DFT results

ordered Ge$_{0.125}$Si$_{0.875}$ [Amm2, orthorhombic], (100) plane strained biaxially by +1% / PBEsol / a-axis length: 3.852 Å / b-axis length: 7.813 Å / cell parameter along the c axis: 11.03 Å / density: 2.693 g cm⁻³ / average nearest-neighbor distance ⟨d$_{NN}$⟩: 2.371 Å / d$_{min}$(Si–first shell): 2.366 Å